At the HSE12s level, Sc3Ir3Co3AlIn2 [Imm2, No. 44] shows a density of states within about 0.4 eV of the Fermi level of 0.223 states/eV per atom and an energy of mixing from ScIrCoAl and ScIrCoIn in the F-43m structure of 2.136 meV/atom.

At the optB88-vdW level, WSi2 [Fddd, No. 70] shows a density of states within about 0.4 eV of the Fermi level of 0.344 states/eV per atom.

According to HSEsol, AlB2 [P6/mmm] has a density of states within about 0.4 eV of the Fermi level of 0.110 states/eV per atom.

At the BEEF-vdW level, Ba2CaZn [Cmm2, No. 35] shows a density of states within about 0.4 eV of the Fermi level of 1.243 states/eV per atom.

At the TASK level, TiSn3Se8 [P2/m] (+1.2% uniaxial strain along [100]) shows a density of states within about 0.4 eV of the Fermi level of 0.179 states/eV per atom.

According to AM05, MgCdSc8Zr2 [I4/mmm] (+1.6% biaxial strain in the (110) plane, other dimensions held) has a density of states within about 0.4 eV of the Fermi level of 1.505 states/eV per atom.

At the DFT (LDA) level, Hf2Al [I4/mcm] shows a density of states within about 0.4 eV of the Fermi level of 1.049 states/eV per atom.

According to TASK, ZrVGe [I4/mmm] has a density of states within about 0.4 eV of the Fermi level of 0.522 states/eV per atom.

At the DFT-PBEsol level, Ca2AgPtIn4 [Amm2] shows a density of states within about 0.4 eV of the Fermi level of 0.385 states/eV per atom, a shear modulus (Hill average) of 31.10 GPa, a Young's modulus (Hill average) of 80.74 GPa, a highest zone-centre vibration of the computed cell of 188.4 cm⁻¹, an energy of mixing from CaPtIn2 and CaAgIn2 in the Cmcm structure of 10.37 meV/atom and a Poisson's ratio (Hill average) of 0.298.

At the DFT-PBEsol level, CsVSSe2 [P-1, No. 2] shows a density of states within about 0.4 eV of the Fermi level of 0.340 states/eV per atom, a spin polarisation near the Fermi level of -14.14 %, a shear modulus (Hill average) of 9.14 GPa, a Young's modulus (Hill average) of 23.39 GPa, a largest spin moment on one atom of 0.429 μB and a Poisson's ratio (Hill average) of 0.280.

At the DFT-HSE06 level, La3SnO2 [Fmmm] shows a density of states within about 0.4 eV of the Fermi level of 0.311 states/eV per atom.

At the DFT-r2SCAN level, ZrNb2N3 [P-6m2, No. 187] shows a density of states within about 0.4 eV of the Fermi level of 0.295 states/eV per atom.

According to DFT-PBEsol, ZrTaAg [P4/nmm, No. 129] has a density of states within about 0.4 eV of the Fermi level of 0.833 states/eV per atom.

According to vdW-DF2, SrCaIn2Sn8 [C2/m] has a density of states within about 0.4 eV of the Fermi level of 0.441 states/eV per atom.

At the DFT-HSE06 level, Pt2CuAl [P4/mmm, No. 123] shows a density of states within about 0.4 eV of the Fermi level of 0.170 states/eV per atom.

According to DFT-r2SCAN, Ti2CoAl8 [P4/mmm] (on the lattice of Zr2CoAl8) has a density of states within about 0.4 eV of the Fermi level of 0.464 states/eV per atom.

At the r²SCAN+rVV10 level, HfNiSi4 [C2/m] shows a density of states within about 0.4 eV of the Fermi level of 0.324 states/eV per atom.

According to HISS, Pd5Pt3Si4 [I-42m, No. 121] has a density of states within about 0.4 eV of the Fermi level of 0.248 states/eV per atom and a highest zone-centre vibration of the computed cell of 416.7 cm⁻¹.

At the r²SCAN+rVV10 level, ordered Hf0.5Zr0.5Mg5 [C2/m, No. 12] shows a density of states within about 0.4 eV of the Fermi level of 0.593 states/eV per atom and an energy of mixing from HfMg5 and ZrMg5 in the Cmmm structure of 0.335 meV/atom.

According to rVV10, Hf2ZrPbSe8 [P3m1, No. 156] has a density of states within about 0.4 eV of the Fermi level of 0.225 states/eV per atom, a shear modulus (Hill average) of 15.71 GPa, a Young's modulus (Hill average) of 40.80 GPa, an elastic constant C11 of 95.04 GPa, an elastic constant C12 of 26.06 GPa and an elastic constant C13 of 13.86 GPa.

According to LDA (VWN), ordered Sr0.5Ca0.5La2CSn [I4/mmm, No. 139] has a density of states within about 0.4 eV of the Fermi level of 0.375 states/eV per atom.

According to DFT (LDA), Co4Mn3Fe [Im-3m] has a density of states within about 0.4 eV of the Fermi level of 0.909 states/eV per atom, a spin polarisation near the Fermi level of 47.55 % and a largest spin moment on one atom of 2.771 μB.

According to DFT-r2SCAN, La5YAu4Ga2 [I4mm, No. 107] (remark: doubtful: the average over energy may be far from the value at the Fermi level itself, and can even change the other way) has a density of states within about 0.4 eV of the Fermi level of 0.775 states/eV per atom.

At the vdW-DF3-opt1 level, Ti6Nb2MoNi3 [Cmmm, No. 65] shows a density of states within about 0.4 eV of the Fermi level of 1.060 states/eV per atom.